Simulation summary

## P63/mmc MnTe(0001) on Pnma SrGd2O4(100)
r2SCAN+rVV10 results
W$_{sep}$: 0.242 J m⁻²
minimum atom–atom distance between film and substrate: 3.39 angstrom
interface dipole Δ: 0.645 eV

## rhombohedral InGeSe (R$\bar{3}$m)
HSE06 with spin-orbit coupling where it matters, at 300 K results
HSE06 electron DOS mass: 0.08 mₑ

## P2$_1$/m TiS$_3$(10$\bar{1}$)/Fm$\bar{3}$m CaF$_2$(111) interface
r2SCAN+rVV10 with HSE06 band edges results
valence band offset of TiS$_3$ with respect to CaF$_2$: 4.57 eV
conduction band offset of TiS$_3$ with respect to CaF$_2$: -3.84 eV

## Fm$\bar{3}$m Xe(100) grown on Pnnm RuSb$_2$(101)
r2SCAN+rVV10 results
W$_{sep}$: 0.179 J m⁻²
minimum atom–atom distance between film and substrate: 3.90 angstrom
interface dipole Δ: -0.331 eV